DFT results

## monoclinic Al₂SeSCl₂ (Pm, No. 6)
QSGW results
theoretical smallest direct gap: 6.255 eV
median energy of the optical transitions: 10.35 eV